First-principles data

Q: What does r2SCAN on r2SCAN+rVV10 geometries give for a free-standing (001) film of 8 cation layers cut from tetragonal (P42/nmc) ZrO2 (indexed on a 3.6 × 3.6 × 5.2 Å cell, with 2 H2O taken up on each face per 26 Å² cell) (remark: not checked against measurements)?
A: The energy of the crystal that it was cut from relative to the bulk monoclinic (P21/c) phase is 79.8 meV per cation.

Q: What does one-shot HSE06 on r2SCAN+rVV10 orbitals and geometries give for a freestanding Hf₀.₅Zr₀.₅O₂ membrane with (001) faces and 4 cation layers, derived from the tetragonal P42/nmc polymorph (indexed on a 3.6 × 3.6 × 5.2 Å cell, Hf and Zr in alternate planes, in-plane lattice relaxed, with areas as cut, bare) (remark: not checked against measurements)?
A: The energy of the crystal that it was cut from relative to the bulk monoclinic (P21/c) phase is 125.5 meV per cation.

Q: What does PBEsol on r2SCAN+rVV10 geometries give for a freestanding HfO₂ membrane with (101) faces and 2 cation layers, derived from the tetragonal P42/nmc polymorph (indexed on a 3.6 × 3.6 × 5.2 Å cell, with 4 × (O replaced by 2 F) on each face per 45 Å² cell) (remark: not checked against measurements)?
A: The energy of the crystal that it was cut from relative to the bulk monoclinic (P21/c) phase is 134.8 meV per cation.